DFT results

BH2 adsorbed on (CH3)3CN-precovered Mo(110) with 1.7 (CH3)3CN per nm² (1.75 nm² surface supercell) was studied in RPBE//rev-vdW-DF2 (remark: the same calculation in rev-vdW-DF2 missed its lab check on clean surfaces; the clean surface's cell may differ in width), where its weakening of adsorption relative to the clean surface (positive if weaker) equals -0.07 eV.
Ru(acac)3 on Ru(0001) with 15.7 preadsorbed Si atoms per nm² (1.59 nm² cell, acac: acetylacetonate) was studied in rev-vdW-DF2 (remark: this method missed its lab check on clean surfaces; the search may have missed a lower arrangement of the layer; it binds differently on the clean surface), where its weakening of adsorption relative to the clean surface (positive if weaker) equals 2.15 eV.